Computed values

interstitial H near the interface of amorphous Al2O3 on amorphous InGaZn4O7, 0.8 Å into the amorphous Al2O3 from interface 1, bonded to 1 O at charge +1, bonded to 1 Ga at charge -1; HSE06 (remark: one site in one model; one charge is only metastable; includes a wider rearrangement of the stack; this method missed its lab check); thermodynamic transition level ε(+1/-1) relative to the valence band maximum of amorphous InGaZn4O7: 3.03 eV; trap depth below the conduction band of amorphous InGaZn4O7, +1/-1 transition: -0.56 eV; thermodynamic transition level ε(+1/-1) relative to the valence band maximum of amorphous Al2O3: 2.93 eV; trap depth below the conduction band of amorphous Al2O3, +1/-1 transition: 2.51 eV
O vacancy in the vicinity of the a-InGaZn4O7/a-HfO2 interface, d = 0.2 Å from interface 1 into a-HfO2, first shell 2 Hf / 1 Zn; HISS (remark: one site in one model; one charge is only metastable; the defect moves or rebonds away from this site; a lower structure may be missing; the same calculation in HSE06 missed its lab check); thermodynamic transition level ε(+2/0) relative to the valence band maximum of amorphous InGaZn4O7: 5.21 eV